Calculated properties

Formula & Symmetry & System & Theory & Remark & E$_{surf}$ [J/m2] \\
\hline
Zr$_4$Ti$_3$ & P6$_3$/m & (11$\bar{2}$1) surface & r²SCAN & perhaps lowered by a distortion & 1.90 \\
Fe2Co5Sn & Pbam & (031) surface & r²SCAN & - & 1.82 \\
HfAu3 & Pmmn & (100) surface & r2SCAN+rVV10 & - & 1.71 \\
Y$_4$InTe$_3$ & Cmmm & (0 1 0) surface & r2SCAN+rVV10 & - & 0.72 \\
LaAu4Zn6 & P-6m2 & (11-20) surface & r²SCAN & - & 1.04 \\
AgCuZnSiTe$_4$ & I$\bar{4}$ & (1 0 1) surface & r²SCAN & - & 0.34 \\
Sc2MgO & P63/mmc & (10-13) surface & r2SCAN+rVV10 & - & 1.23 \\
ordered Cd$_{0.8}$Zn$_{0.2}$Te & I$\bar{4}$ & (2 1 1) surface & r²SCAN & - & 0.39 \\